DFT results

reaction Co(Me-amd)2(g) + 2 SiH3CH3(g) → CoSi2(s) + 2 CH3CHNCH3(g) + C2H4(g) + 2 HCN(g) + 5 H2(g), Me-amd: N,N'-dimethylacetamidinate / rev-vdW-DF2 (remark: this method missed its lab check, putting depositions too far uphill) / ΔE_rxn (electronic) 2.76 eV / reaction free energy ΔG(T = 200 °C, p_i = 1 bar for each gas) -2.20 eV / reaction free energy ΔG(T = 300 °C, p_i = 1 bar for each gas) -3.07 eV / reaction free energy ΔG(T = 400 °C, p_i = 1 bar for each gas) -3.94 eV
Mo(N(CH₃)₂)4(g) + 4Si₂Cl₆(g) = MoSi₂(s) + 6SiCl₄(g) + 4CH₃NCH₂(g) + 2H₂(g) / RPBE//rev-vdW-DF2 (remark: this method missed its lab check, putting depositions too far uphill) / ΔE_rxn (electronic) 0.49 eV / reaction free energy ΔG(T = 200 °C, p_i = 1 bar for each gas) -4.71 eV / reaction free energy ΔG(T = 300 °C, p_i = 1 bar for each gas) -5.62 eV / reaction free energy ΔG(T = 400 °C, p_i = 1 bar for each gas) -6.53 eV
reaction Ir(hfac)(CO)2(g) + Zn(C2H5)2(g) → Ir(s) + Zn(C2H5)(hfac)(g) + C2H4(g) + 2 CO(g) + 1/2 H2(g), hfac: hexafluoroacetylacetonate / optB88-vdW//rev-vdW-DF2 (remark: this method missed its lab check, putting depositions too far uphill) / ΔE_rxn (electronic) 1.21 eV / reaction free energy ΔG(T = 200 °C, p_i = 1 bar for each gas) -0.75 eV / reaction free energy ΔG(T = 300 °C, p_i = 1 bar for each gas) -1.11 eV / reaction free energy ΔG(T = 400 °C, p_i = 1 bar for each gas) -1.47 eV
the reaction 2 Ni(Me-amd)2(g) + 3 SiH2I2(g) → Ni2Si(s) + 2 SiI3N(C(CH3)(NCH3))(CH3)(g) + 2 HMe-amd(g) + 2 H2(g), HMe-amd: N,N'-dimethylacetamidine, Me-amd: N,N'-dimethylacetamidinate / r2SCAN+rVV10//rev-vdW-DF2 (remark: this method missed its lab check, putting depositions too far uphill) / ΔE_rxn (electronic) -6.00 eV / reaction free energy ΔG(T = 200 °C, p_i = 1 bar for each gas) -6.04 eV / reaction free energy ΔG(T = 300 °C, p_i = 1 bar for each gas) -6.10 eV / reaction free energy ΔG(T = 400 °C, p_i = 1 bar for each gas) -6.16 eV
reaction Ni(iPr-amd)2(g) + 3 Al(C2H5)3(g) → NiAl(s) + 2 Al(iPr-amd)(C2H5)2(g) + 5 C2H4(g) + 5/2 H2(g), iPr-amd: N,N'-diisopropylacetamidinate / optB88-vdW//rev-vdW-DF2 (remark: this method missed its lab check, putting depositions too far uphill) / ΔE_rxn (electronic) -1.28 eV / reaction free energy ΔG(T = 200 °C, p_i = 1 bar for each gas) -5.25 eV / reaction free energy ΔG(T = 300 °C, p_i = 1 bar for each gas) -5.94 eV / reaction free energy ΔG(T = 400 °C, p_i = 1 bar for each gas) -6.62 eV
reaction Rh(acac)(cod)(g) + 22 HCOOH(g) → Rh(s) + 35 CO(g) + 41/2 H2(g) + 11 H2O(g), acac: acetylacetonate, cod: 1,5-cyclooctadiene / RPBE//rev-vdW-DF2 (remark: this method missed its lab check, putting depositions too far uphill) / ΔE_rxn (electronic) 32.49 eV / reaction free energy ΔG(T = 200 °C, p_i = 1 bar for each gas) -3.36 eV / reaction free energy ΔG(T = 300 °C, p_i = 1 bar for each gas) -9.54 eV / reaction free energy ΔG(T = 400 °C, p_i = 1 bar for each gas) -15.73 eV
the reaction Ru(dmpd)2(g) + 7/6 O2(g) → Ru(s) + 11/6 Hdmpd(g) + 7/6 CO2(g), Hdmpd: 2,4-dimethyl-1,3-pentadiene, dmpd: 2,4-dimethylpentadienyl / optB88-vdW//rev-vdW-DF2 (remark: this method missed its lab check, putting depositions too far uphill) / ΔE_rxn (electronic) -5.69 eV / reaction free energy ΔG(T = 200 °C, p_i = 1 bar for each gas) -6.66 eV / reaction free energy ΔG(T = 300 °C, p_i = 1 bar for each gas) -6.87 eV / reaction free energy ΔG(T = 400 °C, p_i = 1 bar for each gas) -7.07 eV
reaction 5 Ti(N(CH3)2)4(g) + 3/2 Si3H8(g) → Ti5Si3(s) + 20 CH3NCH2(g) + 13 H2(g) + 3/2 SiH4(g) / r2SCAN+rVV10//rev-vdW-DF2 (remark: this method missed its lab check, putting depositions too far uphill) / ΔE_rxn (electronic) 28.94 eV / reaction free energy ΔG(T = 200 °C, p_i = 1 bar for each gas) 7.26 eV / reaction free energy ΔG(T = 300 °C, p_i = 1 bar for each gas) 3.48 eV / reaction free energy ΔG(T = 400 °C, p_i = 1 bar for each gas) -0.33 eV
the reaction Ni(acac)2(g) + 5 Al(CH3)3(g) + 2 H2(g) → NiAl3(s) + 2 AlH2(acac)(g) + 15 CH3(g), acac: acetylacetonate / rev-vdW-DF2 (remark: this method missed its lab check, putting depositions too far uphill) / ΔE_rxn (electronic) 22.50 eV / reaction free energy ΔG(T = 200 °C, p_i = 1 bar for each gas) 15.36 eV / reaction free energy ΔG(T = 300 °C, p_i = 1 bar for each gas) 14.13 eV / reaction free energy ΔG(T = 400 °C, p_i = 1 bar for each gas) 12.93 eV
reaction Zr(N(CH3)2)3Cp(g) + 2 SiH4(g) → ZrSi2(s) + 3 CH3NCH2(g) + 5/2 C2H4(g) + 3 H2(g) / optB88-vdW//rev-vdW-DF2 (remark: this method missed its lab check, putting depositions too far uphill) / ΔE_rxn (electronic) 3.99 eV / reaction free energy ΔG(T = 200 °C, p_i = 1 bar for each gas) -0.04 eV / reaction free energy ΔG(T = 300 °C, p_i = 1 bar for each gas) -0.82 eV / reaction free energy ΔG(T = 400 °C, p_i = 1 bar for each gas) -1.60 eV
reaction 5 Sc(MeCp)3(g) + 9/2 SiCl4(g) → Sc5Si3(s) + 15 cyclo[C(CH2)CHCHCHCH](g) + 3/2 SiCl2(g) + 15 HCl(g) / optB88-vdW//rev-vdW-DF2 (remark: this method missed its lab check, putting depositions too far uphill) / ΔE_rxn (electronic) 44.11 eV / reaction free energy ΔG(T = 200 °C, p_i = 1 bar for each gas) 25.47 eV / reaction free energy ΔG(T = 300 °C, p_i = 1 bar for each gas) 22.12 eV / reaction free energy ΔG(T = 400 °C, p_i = 1 bar for each gas) 18.78 eV
the reaction 3 MoO2Cl2(g) + 4 (CH3)2NNH2(g) → MoN(s) + 2 MoOCl3(g) + 4 HCN(g) + 4 CO(g) + 14 H2(g) + 3/2 N2(g) / optB88-vdW//rev-vdW-DF2 (remark: this method missed its lab check, putting depositions too far uphill) / ΔE_rxn (electronic) 12.37 eV / reaction free energy ΔG(T = 200 °C, p_i = 1 bar for each gas) -3.21 eV / reaction free energy ΔG(T = 300 °C, p_i = 1 bar for each gas) -5.74 eV / reaction free energy ΔG(T = 400 °C, p_i = 1 bar for each gas) -8.31 eV
reaction Co(EtCp)2(g) + 28 H2O(g) → Co(s) + 14 CO2(g) + 37 H2(g) / optB88-vdW//rev-vdW-DF2 (remark: this method missed its lab check, putting depositions too far uphill) / ΔE_rxn (electronic) 11.72 eV / reaction free energy ΔG(T = 200 °C, p_i = 1 bar for each gas) -5.90 eV / reaction free energy ΔG(T = 300 °C, p_i = 1 bar for each gas) -8.21 eV / reaction free energy ΔG(T = 400 °C, p_i = 1 bar for each gas) -10.63 eV
reaction Ni(iPr-amd)2(g) + 2 SiH4(g) → NiSi2(s) + 2 CH3CH(CH3)NCHCH3(g) + 2 CH3CHCH2(g) + H2(g) + 2 NH3(g), iPr-amd: N,N'-diisopropylacetamidinate / RPBE//rev-vdW-DF2 (remark: this method missed its lab check, putting depositions too far uphill) / ΔE_rxn (electronic) -2.95 eV / reaction free energy ΔG(T = 200 °C, p_i = 1 bar for each gas) -6.07 eV / reaction free energy ΔG(T = 300 °C, p_i = 1 bar for each gas) -6.74 eV / reaction free energy ΔG(T = 400 °C, p_i = 1 bar for each gas) -7.41 eV
reaction of 10 Ti(CH₃)Cl₃, 2 SiHCl₃ and 4 H₂, all gaseous, to give solid TiSi₂ plus 9 TiCl₄ and 10 CH₄ in the gas phase / r2SCAN+rVV10//rev-vdW-DF2 (remark: this method missed its lab check, putting depositions too far uphill) / ΔE_rxn (electronic) -10.81 eV / reaction free energy ΔG(T = 200 °C, p_i = 1 bar for each gas) -10.40 eV / reaction free energy ΔG(T = 300 °C, p_i = 1 bar for each gas) -10.50 eV / reaction free energy ΔG(T = 400 °C, p_i = 1 bar for each gas) -10.56 eV
reaction Cu(hfac)2(g) + 16/3 NH3(g) → Cu(s) + 3 C2H2(g) + 4 CO(g) + 8/3 N2(g) + 12 HF(g), hfac: hexafluoroacetylacetonate / optB88-vdW//rev-vdW-DF2 (remark: this method missed its lab check, putting depositions too far uphill) / ΔE_rxn (electronic) 8.00 eV / reaction free energy ΔG(T = 200 °C, p_i = 1 bar for each gas) -4.63 eV / reaction free energy ΔG(T = 300 °C, p_i = 1 bar for each gas) -6.98 eV / reaction free energy ΔG(T = 400 °C, p_i = 1 bar for each gas) -9.35 eV